crystal  space group  method  bulk modulus K [GPa]
InNaSe2  I-42d  r2SCAN+rVV10  25
CdBeS2  I-42d  r2SCAN+rVV10  79
CaIn5O8  F-43m  r²SCAN  139
CaPdBi  Pnma  r2SCAN+rVV10  69
AsOYZn  P4/nmm  r²SCAN  83
Fe6GeV  R-3m  r²SCAN  162
CsNb2S4  Pnnm  r2SCAN+rVV10  54
ZrTaB4  P6/mmm  r²SCAN  278
InRhSc4  F-43m  r²SCAN  81
Be3Se4Zn  R3m  r²SCAN  75
BiGeTe3  R-3  r2SCAN+rVV10  24
CsNdZnTe3  Cmcm  r2SCAN+rVV10  21